Simulation summary

Si dangling bond (backed by three O) with added H near the interface of SiO2 on Si(001) (model 4), in the amorphous SiO$_2$, 3.3 Å away from interface 1 by HISS (remark: one site in one model; a lower structure may be missing; the same calculation in HSE06 missed its lab check) → binding energy of H relative to a free H atom (positive if bound), charge state 0 before and after binding 4.31 eV, hydrogen binding energy referenced to the free atom for a Fermi level at the silicon conduction band edge (positive when bound) 4.31 eV
N dangling bond (backed by two Si) with added H near the interface of SiO2 on Si3N4 (model 2), in the amorphous Si$_3$N$_4$, 1.2 Å away from interface 2 by HISS (remark: one site in one model; a lower structure may be missing; not checked against measurements) → binding energy of H relative to a free H atom (positive if bound), charge state +1 before and after binding 3.42 eV, binding energy of H relative to a free H atom (positive if bound), charge state 0 before and after binding 5.18 eV, binding energy of H relative to a free H atom (positive if bound), Fermi level at the VBM of amorphous Si$_3$N$_4$ 4.71 eV, energy required to remove the H atom to a free atom, with the Fermi level at midgap of amorphous Si$_3$N$_4$ 4.67 eV, energy gain on capture of a free H atom (positive if bound), Fermi level at the a-Si$_3$N$_4$ conduction band minimum 2.04 eV
V_O with added H near the a-Al$_2$O$_3$/a-InGaZnO$_4$ interface, in the amorphous InGaZnO$_4$, 0.7 Å away from interface 2 by HISS (remark: one site in one model; a lower structure may be missing; the passivant doesn't stay bonded at the defect; an unsure charge correction; not checked against measurements) → binding energy of H relative to a free H atom (positive if bound), Fermi level at the VBM of amorphous InGaZnO$_4$ 6.24 eV, energy required to remove the H atom to a free atom, with the Fermi level at midgap of amorphous InGaZnO$_4$ 4.46 eV
Si dangling bond (backed by two O and one Si) with added H near the interface of SiO2 on Si0.75Ge0.25(110) strained to Si, in the amorphous SiO$_2$, 1.4 Å away from interface 1 by HSE (remark: one site in one model; a lower structure may be missing; this method missed its lab check) → binding energy of H relative to a free H atom (positive if bound), charge state 0 before and after binding 3.80 eV, binding energy with respect to free atomic hydrogen (positive if favorable) for a Fermi level at the Si$_{0.75}$Ge$_{0.25}$ valence band edge 3.45 eV, BE w.r.t. free H atom (positive = bound, midgap E$_F$ in Si$_{0.75}$Ge$_{0.25}$) 3.80 eV, energy cost of removing the bound H as a free atom with E$_F$ at the conduction band edge of Si$_{0.75}$Ge$_{0.25}$ 3.80 eV
Hf on Ga's site with added H near the interface of amorphous Al2O3 on amorphous InGa3Zn2O8, 2.2 Å into the amorphous InGa3Zn2O8 from interface 1 by HSE (remark: one site in one model; not checked against measurements) → binding energy of H relative to a free H atom (positive if bound), Fermi level at the VBM of amorphous InGa$_3$Zn$_2$O$_8$ 5.46 eV, energy required to remove the H atom to a free atom, with the Fermi level at midgap of amorphous InGa$_3$Zn$_2$O$_8$ 4.03 eV, energy gain on capture of a free H atom (positive if bound), Fermi level at the a-InGa$_3$Zn$_2$O$_8$ conduction band minimum 2.60 eV
tungsten in place of indium plus added hydrogen close to where amorphous Al$_2$O$_3$ meets the (001) surface of bixbyite-phase In$_2$O$_3$, depth into In$_2$O$_3$ (bixbyite) from interface 1: 6.6 Å by HISS (remark: one site in one model; the passivant doesn't stay bonded at the defect; an unsure charge correction; not checked against measurements) → E$_{bind}$ referenced to a free H atom (Fermi energy at the VBM of bixbyite-phase In$_2$O$_3$, positive if favorable) 5.37 eV, energy cost of removing the bound H as a free atom with E$_F$ at mid-gap of bixbyite-phase In$_2$O$_3$ 3.59 eV
V_O with added H near the a-Al$_2$O$_3$/a-InGaZn$_4$O$_7$ interface, in the amorphous InGaZn$_4$O$_7$, 0.2 Å away from interface 2 by HISS (remark: one site in one model; a lower structure may be missing; the passivant doesn't stay bonded at the defect; includes a wider rearrangement of the stack; not checked against measurements) → binding energy of H relative to a free H atom (positive if bound), Fermi level at the VBM of amorphous InGaZn$_4$O$_7$ 6.25 eV, energy required to remove the H atom to a free atom, with the Fermi level at midgap of amorphous InGaZn$_4$O$_7$ 4.55 eV
N_O with added H near the a-HfO$_2$/a-InGaZn$_4$O$_7$ interface, in the amorphous InGaZn$_4$O$_7$, 0.5 Å away from interface 1 by HSE (remark: one site in one model; not checked against measurements) → binding energy of H relative to a free H atom (positive if bound), charge state 0 before and after binding 4.24 eV, energy gain on capture of a free H atom (positive if bound), Fermi level at the a-InGaZn$_4$O$_7$ conduction band minimum 3.39 eV
an O vacancy with added H near the interface of SiO2 on the polar faces of GaN, 0.7 Å into the amorphous SiO2 from interface 1, the Ga face, (0001), of GaN against SiO2 by r²SCAN (remark: one site in one model; the passivant doesn't stay bonded at the defect; not checked against measurements) → binding energy with respect to free atomic hydrogen (positive if favorable) for a Fermi level at the GaN valence band edge 3.27 eV
missing O atom with H added, near the boundary of amorphous SiO$_2$ on amorphous InGaZnO$_4$ (model 2), in the amorphous SiO$_2$, 0.5 Å away from interface 2 by HSE (remark: one site in one model; includes a wider rearrangement of the stack; not checked against measurements) → energy gain on capture of a free H atom (positive if bound), Fermi level at the a-InGaZnO$_4$ conduction band minimum 3.47 eV
V_In with added H near the a-HfO$_2$/a-In$_3$GaZn$_2$O$_8$ interface, in the amorphous In$_3$GaZn$_2$O$_8$, 3.2 Å away from interface 1 by HISS (remark: one site in one model; includes a wider rearrangement of the stack; a broken-symmetry spin state; not checked against measurements) → binding energy of H relative to a free H atom (positive if bound), charge state +2 before and after binding 5.18 eV, binding energy of H relative to a free H atom (positive if bound), Fermi level at the VBM of amorphous In$_3$GaZn$_2$O$_8$ 5.18 eV
near-interfacial C DB (three back bonds to Si) with added H in a stack of SiO$_2$ on {0001}-oriented 4H-SiC, 0.9 Å inside 4H-SiC from interface 2, SiO$_2$/4H-SiC on the (000$\bar{1}$) C face by r²SCAN (remark: one site in one model; a lower structure may be missing; the same calculation in HSE06 missed its lab check) → binding energy of H relative to a free H atom (positive if bound), charge state 0 before and after binding 4.38 eV, BE vs. free H atom (E$_F$ at 4H-SiC VB edge, positive = bound) 4.38 eV, H binding energy relative to the gas-phase atom (positive when bound, E$_F$ midway between the VBM and CBM of 4H-SiC) 4.38 eV, binding energy relative to an isolated H atom with the Fermi level at the conduction band minimum of 4H-SiC (positive = bound) 3.25 eV
a Ge dangling bond (backed by three Ge) with added H near the interface of Al2O3 on Ge(001), 0.3 Å into the Ge from interface 1, the upper (001) face of Ge against Al2O3 by HISS (remark: one site in one model; includes a wider rearrangement of the stack; a lower structure may be missing; not checked against measurements) → binding energy E$_b$ with respect to a free H atom (E$_F$ at the Ge VBM, E$_b$ > 0 if bound) 1.07 eV, binding energy E$_b$ with respect to a free H atom (E$_F$ at Ge mid-gap, E$_b$ > 0 if bound) 1.54 eV, hydrogen binding energy referenced to the free atom for a Fermi level at the germanium conduction band edge (positive when bound) 2.00 eV
N dangling bond (backed by three Ga) with added H near the interface of SiO2 on the polar faces of Al0.25Ga0.75N, 1.1 Å inside Al$_{0.25}$Ga$_{0.75}$N from interface 2, SiO$_2$/Al$_{0.25}$Ga$_{0.75}$N on the (000$\bar{1}$) N face by HSE (remark: one site in one model; the defect moves or rebonds away from this site; a lower structure may be missing; not checked against measurements) → binding energy of H relative to a free H atom (positive if bound), charge state +1 before and after binding 3.35 eV, binding energy with respect to free atomic hydrogen (positive if favorable) for a Fermi level at the Al$_{0.25}$Ga$_{0.75}$N valence band edge 3.35 eV
an O vacancy with added H near the interface of amorphous HfO2 on amorphous InGa3Zn2O8, 0.7 Å into the amorphous InGa3Zn2O8 from interface 1 by r²SCAN (remark: one site in one model; a nearby site is lower; a lower state of another sort isn't counted; a lower structure may be missing; the passivant doesn't stay bonded at the defect; its depth differs with its charge; not checked against measurements) → binding energy of H relative to a free H atom (positive if bound), Fermi level at the VBM of amorphous InGa$_3$Zn$_2$O$_8$ 5.02 eV, energy required to remove the H atom to a free atom, with the Fermi level at midgap of amorphous InGa$_3$Zn$_2$O$_8$ 4.17 eV, energy gain on capture of a free H atom (positive if bound), Fermi level at the a-InGa$_3$Zn$_2$O$_8$ conduction band minimum 3.32 eV
undercoordinated Si site (one dangling bond, back bonds to Ge, O and Si) with additional hydrogen near the interface of HfO$_2$/SiO$_2$ on (001)-oriented Si$_{0.5}$Ge$_{0.5}$ pseudomorphically strained to Si, in Si$_{0.5}$Ge$_{0.5}$, 0.4 Å from interface 4 (lower (001) face of Si$_{0.5}$Ge$_{0.5}$, against SiO$_2$) by r²SCAN (remark: one site in one model; a lower structure may be missing; the same calculation in HSE06 missed its lab check) → binding energy of H relative to a free H atom (positive if bound), charge state 0 before and after binding 3.65 eV, binding energy with respect to free atomic hydrogen (positive if favorable) for a Fermi level at the Si$_{0.5}$Ge$_{0.5}$ valence band edge 3.65 eV, BE w.r.t. free H atom (positive = bound, midgap E$_F$ in Si$_{0.5}$Ge$_{0.5}$) 3.65 eV, energy cost of removing the bound H as a free atom with E$_F$ at the conduction band edge of Si$_{0.5}$Ge$_{0.5}$ 3.54 eV
As dangling bond (backed by three Ga) with added H near the interface of HfO2 on GaAs(110), GaAs side, 0.9 Å from interface 1, i.e. the upper (110) face of GaAs meeting HfO$_2$ by r²SCAN (remark: one site in one model; a lower structure may be missing; not checked against measurements) → binding energy with respect to free atomic hydrogen (positive if favorable) for a Fermi level at the GaAs valence band edge 2.24 eV, BE w.r.t. free H atom (positive = bound, midgap E$_F$ in GaAs) 1.82 eV, energy cost of removing the bound H as a free atom with E$_F$ at the conduction band edge of GaAs 1.39 eV
Si dangling bond (backed by two O and one Ge) with added H near the interface of SiO2 on Ge(001), in the amorphous SiO$_2$, 1.1 Å away from interface 2 by HISS (remark: one site in one model; a lower structure may be missing; the same calculation in HSE06 missed its lab check) → binding energy E$_b$ with respect to a free H atom (E$_F$ at the Ge VBM, E$_b$ > 0 if bound) 2.52 eV, binding energy E$_b$ with respect to a free H atom (E$_F$ at Ge mid-gap, E$_b$ > 0 if bound) 2.99 eV, hydrogen binding energy referenced to the free atom for a Fermi level at the germanium conduction band edge (positive when bound) 3.45 eV
an O vacancy with added H near the interface of amorphous Al2O3 on amorphous In3GaZn2O8, 0.4 Å into the amorphous Al2O3 from interface 2 by HSE (remark: one site in one model; a nearby site is lower; a lower state of another sort isn't counted; includes a wider rearrangement of the stack; a lower structure may be missing; the passivant doesn't stay bonded at the defect; its depth differs with its charge; not checked against measurements) → binding energy of H relative to a free H atom (positive if bound), Fermi level at the VBM of amorphous In$_3$GaZn$_2$O$_8$ 4.51 eV, energy required to remove the H atom to a free atom, with the Fermi level at midgap of amorphous In$_3$GaZn$_2$O$_8$ 3.38 eV
an N dangling bond (backed by two Si and one Ga) with added H near the interface of Si3N4 on the polar faces of GaN, 1.4 Å into the amorphous Si3N4 from interface 1, the Ga face, (0001), of GaN against Si3N4 by HSE (remark: one site in one model; a lower structure may be missing; not checked against measurements) → binding energy of H relative to a free H atom (positive if bound), charge state 0 before and after binding 4.96 eV, binding energy with respect to free atomic hydrogen (positive if favorable) for a Fermi level at the GaN valence band edge 4.96 eV, BE w.r.t. free H atom (positive = bound, midgap E$_F$ in GaN) 3.96 eV, energy cost of removing the bound H as a free atom with E$_F$ at the conduction band edge of GaN 2.35 eV
complex of H with a Si dangling bond (three Si neighbors) in the vicinity of the Si(001)/Si$_2$N$_2$O interface, d$_{int}$ = 1.0 Å (in Si, from interface #2) by HSE (remark: one site in one model; a lower structure may be missing; this method missed its lab check) → binding energy of H relative to a free H atom (positive if bound), charge state 0 before and after binding 3.29 eV, binding energy E$_b$ with respect to a free H atom (E$_F$ at the Si VBM, E$_b$ > 0 if bound) 3.29 eV, binding energy E$_b$ with respect to a free H atom (E$_F$ at Si mid-gap, E$_b$ > 0 if bound) 3.29 eV, hydrogen binding energy referenced to the free atom for a Fermi level at the silicon conduction band edge (positive when bound) 3.09 eV
V_O with added H near the a-HfO$_2$/a-InGaZnO$_4$ interface, in the amorphous InGaZnO$_4$, 1.0 Å away from interface 1 by HISS (remark: one site in one model; includes a wider rearrangement of the stack; a lower structure may be missing; the passivant doesn't stay bonded at the defect; not checked against measurements) → binding energy of H relative to a free H atom (positive if bound), charge state +2 before and after binding 1.13 eV, binding energy of H relative to a free H atom (positive if bound), Fermi level at the VBM of amorphous InGaZnO$_4$ 6.28 eV, energy required to remove the H atom to a free atom, with the Fermi level at midgap of amorphous InGaZnO$_4$ 4.51 eV, energy gain on capture of a free H atom (positive if bound), Fermi level at the a-InGaZnO$_4$ conduction band minimum 2.73 eV